Simulation summary

When a neutral vacant Te site (site 1 of 3) in ordered MoSe0.5Te1.5 (space group P3m1) (24-atom cell, from the pure elements) is calculated with rev-vdW-DF2, the defect formation energy is 2.59 eV.
When a neutral Ge-on-Ni antisite in RuNiGe4 (ruthenium nickel germanide) (space group R-3m) (24-atom cell, from the pure elements) is calculated with vdW-DF-C09 (remark: doubtful: it includes the strain energy of another functional's geometry), the defect formation energy is 1.58 eV.
When neutral interstitial O in anatase TiO2 (space group I41/amd) (30-atom cell, O-rich) is calculated with SevenNet-l3i5 (machine-learned potential), the defect formation energy is 1.67 eV.
When a neutral vacant Ge site (next to 3 Se and 3 Te) in SnGe2SeTe2 (space group P3m1) (24-atom cell, from the pure elements) is calculated with PW91 (remark: doubtful: it includes the strain energy of another functional's geometry), the defect formation energy is 0.54 eV.
We ran DFT-PBE on a neutral C-on-N antisite in Hf2TiCN2 (space group I4/mmm) (30-atom cell, from the pure elements) and found that its defect formation energy is 1.44 eV.
When a neutral As-on-Al antisite (site 6 of 6) in Al2AsSb (space group P3m1) (48-atom cell, from the pure elements) is calculated with DFT-r2SCAN, the defect formation energy is 1.81 eV.
We ran DFT-r2SCAN on a neutral vacant Ag site in AgTcO4 (silver technetium oxide) (space group I41/a) (24-atom cell, from the pure elements) (remark: doubtful: it includes the strain energy of another functional's geometry) and found that its defect formation energy is 1.73 eV.
We ran DFT-PBEsol on a neutral vacant Si site (next to 1 C) in CSi3 (space group P3m1) (36-atom cell, Si-rich) and found that its defect formation energy is -1.28 eV.
When a neutral vacant O site in ordered Zn0.25Cd0.75O (space group P-43m) (32-atom cell, from the pure elements) is calculated with PBE+D3(BJ) (remark: doubtful: it includes the strain energy of another functional's geometry), the defect formation energy is 3.01 eV.
When a neutral O interstitial in monoclinic NaOH (space group P21/m) (24-atom cell, from the pure elements) is calculated with DFT-PBE, the defect formation energy is 2.06 eV.
When a neutral Ga-on-Cu antisite in ordered CuGa0.5In0.5O2 (space group P-3m1) (32-atom cell, from the pure elements) is calculated with DFT-PBEsol, the defect formation energy is -0.12 eV.
We ran DFT (LDA) on a neutral vacant Sn site in cubic SnTe (32-atom cell, Sn-rich) (remark: doubtful: it includes the strain energy of another functional's geometry) and found that its defect formation energy is 1.26 eV.
We ran DFT-PBEsol on neutral interstitial O in CuO (copper oxide) (space group P42/mmc) (32-atom cell, O-rich) (remark: doubtful) and found that its defect formation energy is 1.66 eV.
When a neutral vacant Ga site in ordered Ga0.25Al0.75P0.5Sb0.5 (space group P-4m2) (32-atom cell, from the pure elements) is calculated with PET-OMAD-S (machine-learned potential), the defect formation energy is 1.78 eV.
When a neutral vacant Ge site (next to 1 Ge and 3 Sn) in SnGeSi (space group P3m1) (36-atom cell, from the pure elements) is calculated with PBE+D3(BJ) (remark: doubtful: it includes the strain energy of another functional's geometry), the defect formation energy is 1.09 eV.
We ran DFT-PBE on a neutral vacant S site (site 5 of 5) in Hf2TaS5Se (space group P3m1) (36-atom cell, from the pure elements) (remark: doubtful: it includes the strain energy of another functional's geometry) and found that its defect formation energy is 2.97 eV.
When neutral H in an interstitial position in Hf3C2N (space group Immm) (30-atom cell, from the pure elements) is calculated with DFT-PBEsol, the defect formation energy is 1.25 eV.
When a neutral As vacancy (site 4 of 4) in In2Ga3PAs4 (space group Cm) (30-atom cell, from the pure elements) is calculated with DFT-PBEsol, the defect formation energy is 2.87 eV.
We ran PET-OMAD-S (machine-learned potential) on a neutral vacant P site in NbP (niobium phosphide) (space group I41md) (36-atom cell, P-rich) and found that its defect formation energy is 4.17 eV.
When a neutral vacant O site (site 2 of 3) in beta-Mg2P2O7 (space group C2/m) (33-atom cell, from the pure elements) is calculated with MACE-MPA-0 (machine-learned potential), the defect formation energy is 4.14 eV.
When a neutral vacant Ga site (site 1 of 2) in ordered In0.5GaAl0.5O3 (space group R3) (40-atom cell, from the pure elements) is calculated with PBE+D3(BJ) (remark: doubtful: it includes the strain energy of another functional's geometry), the defect formation energy is 8.84 eV.
When a neutral vacant Ge site in ordered RuGe0.25Si0.75 (space group R3) (32-atom cell, from the pure elements) is calculated with RPBE (remark: doubtful: it includes the strain energy of another functional's geometry), the defect formation energy is 1.97 eV.
We ran MACE-MPA-0 (machine-learned potential) on a neutral O interstitial in SnGe3Si8 (space group P1) (24-atom cell, from the pure elements) and found that its defect formation energy is -2.66 eV.
When a neutral vacant Ge site in argutite (GeO2) (48-atom cell, O-rich) is calculated with SevenNet-l3i5+D3(BJ) (machine-learned potential), the defect formation energy is 7.03 eV.